{"formula": "Na2MnNiO4", "sg": "P2/m", "xc": "PBEsol+U", "highest spin moment of any atom [Bohr magnetons]": 3.072}
{"formula": "HfCrRuAl", "sg": "F-43m", "xc": "r2SCAN+SOC", "highest spin moment of any atom [Bohr magnetons]": 3.187, "maximum absolute local orbital moment [Bohr magnetons]": 0.035}
{"formula": "YTiF6", "sg": "Fm-3m", "case": "(001) surface, 8.2 Å film", "xc": "DFT (r2SCAN)", "highest spin moment of any atom [Bohr magnetons]": 0.719}
{"formula": "TiIrCoSi", "sg": "F-43m", "xc": "DFT (r2SCAN)", "remark": "not the ground state", "highest spin moment of any atom [Bohr magnetons]": 1.655}
{"formula": "BaCo2F6 (11-20) surface", "sg": "P-31m", "case": "8.0 Å thick layer", "xc": "r2SCAN+rVV10", "highest spin moment of any atom [Bohr magnetons]": 2.693}
{"formula": "EuIn4", "case": "(110) film, about 9 Å thick, with Mg for the outermost In", "xc": "r2SCAN+SOC", "highest spin moment of any atom [Bohr magnetons]": 6.580, "maximum absolute local orbital moment [Bohr magnetons]": 0.208}
{"formula": "antifluorite K2ReBr6", "sg": "Fm-3m", "xc": "hybrid DFT (HSE06)", "remark": "not the ground state", "highest spin moment of any atom [Bohr magnetons]": 2.002}
{"formula": "Mn2CoAl", "sg": "F-43m", "xc": "vdW-DF-cx", "remark": "doubtful: the moment doesn't fit the electron count, so bands are partly filled on this k-mesh", "highest spin moment of any atom [Bohr magnetons]": 3.126}